DFT results

Compound, Space group, Case, Method, Remark, Calculated bandgap energy [eV]
S₄TiTl, "P2₁/c, No. 14", -, DD-RSH-CAM with spin-orbit coupling, -, 1.9
Bi₃K₃RaS₈Sr, "R3̄m, No. 166", -, r2SCAN+rVV10, -, 2.0
Cs₂Se₃Te, "P2₁3, No. 198", -, HSE06, -, 2.1
GdGaAl34N36, P3m1, -, r²SCAN, -, 4.1
O₂₄PtTi₁₁, "Pmm2, No. 25", -, r2SCAN+U, -, 1.3
NbSbO5, Cc, -, r²SCAN, -, 3.1
Cd₃Hg₂S₄Te, "I4̄m2, No. 119", -, HSE06, -, 0.7
LiNa₂Sb, "P6₃/mmc, No. 194", start: r²SCAN, GW (G₀W₀@r2SCAN), -, 1.9
BeSe₄Zn₃, "I4̄2m, No. 121", -, HSE06, -, 3.0
BaLa₂O₄, "P1, No. 1", -, DD-RSH-CAM with r2SCAN's spin-orbit coupling, -, 5.9
In₄SSe₅, "C2/m, No. 12", -, r2SCAN+rVV10, -, 0.0
SiTa₄Te₄, "Pbam, No. 55", -, r²SCAN, without spin-orbit coupling, 0.0